Simulation summary

Crystal; Symmetry; System; Functional; Remark; Result
cubic Y₂O₃; -; complex of hafnium incorporated on the yttrium sublattice and silicon incorporated on the yttrium sublattice, charge 0, on the Y site with 6 O at 2.25 to 2.33 Å, atom: Hf with 6 O at 2.03 to 2.23 Å, part of the defect; r²SCAN ΔSCF; "such values missed their lab check, which had only other elements; the frozen core may make Hf's shifts 10 to 20% too large"; "Hf 4f core-level binding energy shift relative to substitutional Hf on the Y site in charge state +1 -0.60 eV; initial-state Hf 4f binding-energy shift with respect to the Hf_Y defect with charge +1 -0.61 eV; final-state screening term in ΔEB(Hf 4f) relative to Hf_Y(q = +1) 0.01 eV"
sandwich of m-phase HfO₂(010) between molybdenum (110) slabs (oxygen content raised by 5.6 atoms per nm²); -; "Hf atom (bonded to 7 O at 1.98 to 2.31 Å; bonded to the added O; 2.7 Å into the monoclinic HfO2(010) from the electrode's outer plane) at interstitial O (1.5 Å outside the electrode's outer plane) in a stack"; LAK ΔSCF on r²SCAN geometries; "atoms' shifts narrowly missed their lab check; one small model of the interface; without the defect, a final state screened by an electron from the metal, up to 1 eV under the poorly screened one; the frozen core made Hf's shifts 21% too large in test molecules"; EB(Hf 4f, with defect) − EB(Hf 4f, same atom without defect) 0.05 eV
orthorhombic-phase (100) Hf₀.₅Zr₀.₅O₂ on top of a-SiO₂; -; "Hf atom (bonded to 1 N at 2.00 Å and 5 O at 2.00 to 2.31 Å; bonded to the added N; 0.6 Å into the orthorhombic Hf0.5Zr0.5O2 from the interface) at an O vacancy with added N (charge -1; 0.8 Å into the orthorhombic Hf0.5Zr0.5O2 from the interface) in a stack"; PBEsol ΔSCF on HSE06 geometries; "atoms' shifts narrowly missed their lab check; one small model of the interface; the alloy is an ordered stand-in; the frozen core made Hf's shifts 21% too large in test molecules"; "Hf 4f BE shift with respect to the mean line of pristine o-Hf₀.₅Zr₀.₅O₂ -0.63 eV; initial-state part of the Hf 4f CLS referenced to the defect-free o-Hf₀.₅Zr₀.₅O₂ mean line -0.64 eV; Hf 4f final-state shift relative to the mean line of the defect-free orthorhombic Hf₀.₅Zr₀.₅O₂ interior 0.01 eV"
monoclinic HfO2; P21/c; N on O's site next to interstitial Cu, charge +2, on the O site with 3 Hf at 2.04 to 2.14 Å, atom: Hf with 6 O at 2.04 to 2.22 Å, 1 N at 2.16 Å and 1 Cu at 2.56 Å, 2.2 Å from the defect; PBEsol ΔSCF on r²SCAN geometries; "such values missed their lab check, which had only other elements; the frozen core may make Hf's shifts 10 to 20% too large"; Hf 4f core-level shift (CLS) referenced to the ideal bulk crystal 0.10 eV
amorphous HfO₂/monolayer WSe₂ stack; -; "Hf atom (bonded to 6 O at 1.97 to 2.48 Å; 4.8 Å from the defect's centre; 3.5 Å into the amorphous HfO2 from the interface) at an O vacancy with added H (charge +3; 0.9 Å into the amorphous HfO2 from the interface) in a stack"; HSE06 ΔSCF on HSE06+D3(BJ) geometries; "atoms' shifts narrowly missed their lab check; one small model of the interface; includes a wider rearrangement of the stack; an unsure alignment; atoms move off their sites; the passivant doesn't stay bonded at the defect; the frozen core made Hf's shifts 21% too large in test molecules"; EB(Hf 4f, with defect) − EB(Hf 4f, same atom without defect) 0.76 eV
HfO2/SiO2 on Si(001); -; "Hf atom (bonded to 5 O at 1.89 to 2.20 Å; 2.8 Å into the amorphous HfO2 from the SiO2/HfO2 interface nearest the channel's lower face) in a stack"; r²SCAN ΔSCF on HSE06 geometries; "atoms' shifts narrowly missed their lab check; one small model of the interface; a final state kept from drawing electrons into an empty level; the frozen core made Hf's shifts 21% too large in test molecules"; Hf 4f core-level shift with respect to the mean binding energy in the a-HfO₂ interior -0.07 eV
beta-Si₃N₄; -; complex of hafnium incorporated on the silicon sublattice and magnesium incorporated on the silicon sublattice, charge -2, atom: Hf with 5 N at 1.89 to 2.70 Å, part of the defect; r²SCAN ΔSCF; "such values missed their lab check, which had only other elements; the frozen core may make Hf's shifts 10 to 20% too large"; "Hf 4f core-level binding energy shift relative to substitutional Hf on the Si site in charge state 0 -1.48 eV; initial-state Hf 4f binding-energy shift with respect to the Hf_Si defect with charge 0 -1.49 eV; final-state screening term in ΔEB(Hf 4f) relative to Hf_Si(q = 0) 0.01 eV"
amorphous HfO₂/amorphous InGaZn₄O₇ heterostructure; -; "added Hf atom (bonded to 6 O at 2.02 to 2.17 Å; 2.0 Å into the amorphous InGaZn4O7 from the interface) at Hf on Zn's site with added H (charge +3; 3.5 Å into the amorphous InGaZn4O7 from the interface) in a stack"; PBEsol ΔSCF on HSE06 geometries; "atoms' shifts narrowly missed their lab check; one small model of the interface; includes a wider rearrangement of the stack; the frozen core made Hf's shifts 21% too large in test molecules; includes this model's interface dipole"; "Hf 4f BE shift (reference: mean peak position inside the amorphous HfO₂, defect absent) 0.21 eV; Hf 4f ΔBE (initial-state part, ref. mean BE inside a-HfO₂ without the defect) 0.24 eV; Hf 4f binding energy shift arising from final-state effects, relative to the average line inside the amorphous HfO₂ in the absence of the defect -0.03 eV"
amorphous HfO2 on amorphous Al2O3; -; "Hf atom (bonded to 8 O at 2.06 to 2.54 Å; 2.7 Å from the defect's centre; 3.0 Å into the amorphous HfO2 from the interface) at interstitial H (charge +1; 1.9 Å into the amorphous HfO2 from the interface) in a stack"; r²SCAN ΔSCF on HSE06 geometries; "atoms' shifts narrowly missed their lab check; one small model of the interface; includes a wider rearrangement of the stack; the frozen core made Hf's shifts 21% too large in test molecules"; Hf 4f BE shift (reference: mean peak position inside the amorphous HfO₂, defect absent) 0.43 eV
ordered Hf₀.₅Zr₀.₅O₂; Pc; complex of nitrogen incorporated on the oxygen sublattice and yttrium incorporated on the zirconium sublattice, polar orthorhombic phase, Hf and Zr in alternate (001) planes, charge +2, on the O site with 2 Hf at 2.04 to 2.13 Å and 1 Zr at 2.17 Å, atom: Hf with 6 O at 2.08 to 2.22 Å and 1 N at 2.27 Å, 2.2 Å from the defect; r²SCAN ΔSCF; "such values missed their lab check, which had only other elements; the frozen core may make Hf's shifts 10 to 20% too large"; "Hf 4f core-level shift (CLS) referenced to the ideal bulk crystal 0.19 eV; Hf 4f initial-state CLS vs. defect-free bulk 0.23 eV; core-hole screening component of the hafnium 4f XPS chemical shift vs. the defect-free crystal -0.04 eV"
monoclinic HfO2(001) on amorphous SiO2; -; "Hf atom (bonded to 6 O at 2.01 to 2.23 Å; 2.2 Å from the defect's centre; 4.0 Å into the monoclinic HfO2 from the interface) at an O vacancy (charge 0; 2.5 Å into the monoclinic HfO2 from the interface) in a stack"; PBEsol ΔSCF on HSE06 geometries; "atoms' shifts narrowly missed their lab check; one small model of the interface; the frozen core made Hf's shifts 21% too large in test molecules"; "EB(Hf 4f, with defect) − EB(Hf 4f, same atom without defect) -0.53 eV; Hf 4f binding-energy shift excluding final-state screening, vs. the same atom with no defect -0.23 eV; contribution of final-state screening to the hafnium 4f XPS shift compared with the same atom without the defect -0.30 eV"
Pt(111)/amorphous HfO₂/Pt(111) stack; -; "Hf atom (bonded to 5 O at 2.03 to 2.12 Å and 2 Pt at 2.95 to 3.15 Å; 4.2 Å from the defect's centre; 2.7 Å into the amorphous HfO2 from the electrode's outer plane) at H on O's site (1.9 Å into the amorphous HfO2 from the electrode's outer plane) in a stack"; PBEsol ΔSCF on r²SCAN geometries; "atoms' shifts narrowly missed their lab check; one small model of the interface; the stack has a lower, rebuilt form; includes a wider rearrangement of the stack; atoms move off their sites; the frozen core made Hf's shifts 21% too large in test molecules"; "EB(Hf 4f, with defect) − EB(Hf 4f, same atom without defect) 0.27 eV; Hf 4f binding-energy shift excluding final-state screening, vs. the same atom with no defect 0.43 eV; contribution of final-state screening to the hafnium 4f XPS shift compared with the same atom without the defect -0.16 eV"
monoclinic HfO2(010) between TiN(001) electrodes with 3.7 more O per nm²; -; "Hf atom (bonded to 7 O at 2.15 to 2.28 Å and 1 N at 2.19 Å; bonded to the added N; 3.1 Å into the monoclinic HfO2(010) from the electrode's outer plane) at N on O's site (2.1 Å into the monoclinic HfO2(010) from the electrode's outer plane) in a stack"; PBEsol ΔSCF on r²SCAN geometries; "atoms' shifts narrowly missed their lab check; one small model of the interface; the shift's zero is unsure by a few tenths of an eV; the frozen core made Hf's shifts 21% too large in test molecules"; "hafnium 4f core-electron binding energy relative to its average between 3 and 5.5 Å from the metal in defect-free monoclinic HfO₂(010) 0.05 eV; initial-state component of the Hf 4f CLS vs. the mean line in pristine m-HfO₂(010) at 3–5.5 Å from the metal 0.27 eV; final-state binding-energy shift ΔE_final of Hf 4f w.r.t. the site average in pristine m-HfO₂(010) at a distance of 3 to 5.5 Å from the metal -0.22 eV"
Si(001)–HfO₂ interface; -; "Hf atom (bonded to 5 O at 1.96 to 2.17 Å and 1 Si at 3.08 Å; 1.9 Å from the defect's centre; 2.1 Å into the amorphous HfO2 from the interface) at an O vacancy (charge 0; 1.0 Å into the amorphous HfO2 from the interface) in a stack"; r²SCAN ΔSCF on HSE06 geometries; "atoms' shifts narrowly missed their lab check; one small model of the interface; a final state kept from drawing electrons into an empty level; the frozen core made Hf's shifts 21% too large in test molecules"; EB(Hf 4f, with defect) − EB(Hf 4f, same atom without defect) 0.08 eV
amorphous HfO₂/amorphous InGa₃Zn₂O₈ heterostructure; -; "Hf atom (bonded to 5 O at 1.99 to 2.15 Å; 2.0 Å from the defect's centre; 0.6 Å into the amorphous HfO2 from the interface) at an O vacancy (charge 0; 2.0 Å into the amorphous HfO2 from the interface) in a stack"; r²SCAN ΔSCF on HSE06 geometries; "atoms' shifts narrowly missed their lab check; one small model of the interface; this charge may be bound only by the small cell; the frozen core made Hf's shifts 21% too large in test molecules"; Hf 4f BE shift (reference: mean peak position inside the amorphous HfO₂, defect absent) -0.94 eV
monoclinic ZrO₂; P2₁/c; complex of hafnium incorporated on the zirconium sublattice and an oxygen interstitial, charge +2, atom: Hf with 7 O at 2.03 to 2.27 Å, part of the defect; HSE06 ΔSCF on r²SCAN geometries; "such values missed their lab check, which had only other elements; the frozen core may make Hf's shifts 10 to 20% too large"; Hf 4f core-level binding energy shift relative to substitutional Hf on the Zr site in charge state 0 0.57 eV
rhombohedral LaAlO₃; -; complex of hafnium incorporated on the aluminum sublattice and a hydrogen interstitial, charge 0, atom: Hf with 1 H at 1.88 Å and 6 O at 2.02 to 2.10 Å, part of the defect; r²SCAN ΔSCF; "such values missed their lab check, which had only other elements; the frozen core may make Hf's shifts 10 to 20% too large"; "Hf 4f core-level binding energy shift relative to substitutional Hf on the Al site in charge state +1 -0.44 eV; initial-state Hf 4f binding-energy shift with respect to the Hf_Al defect with charge +1 -0.30 eV; final-state screening term in ΔEB(Hf 4f) relative to Hf_Al(q = +1) -0.14 eV"
amorphous HfO₂/monolayer MoS₂ stack; -; "Hf atom (bonded to 6 O at 1.96 to 2.30 Å; 1.9 Å from the defect's centre; 2.2 Å into the amorphous HfO2 from the interface) at an O vacancy (charge +2; 1.1 Å into the amorphous HfO2 from the interface) in a stack"; HSE06 ΔSCF on HSE06+D3(BJ) geometries; "atoms' shifts narrowly missed their lab check; one small model of the interface; the defect has rebonded away from its first site; the frozen core made Hf's shifts 21% too large in test molecules"; Hf 4f BE shift (reference: mean peak position inside the amorphous HfO₂, defect absent) 0.74 eV
α-Al₂O₃; R3̄c; complex of gallium incorporated on the aluminum sublattice and hafnium incorporated on the aluminum sublattice, charge -1, atom: Hf with 6 O at 2.03 to 2.17 Å and 1 Ga at 2.52 Å, part of the defect; HSE06 ΔSCF on r²SCAN geometries; "such values missed their lab check, which had only other elements; the frozen core may make Hf's shifts 10 to 20% too large"; Hf 4f core-level binding energy shift relative to substitutional Hf on the Al site in charge state +1 -3.03 eV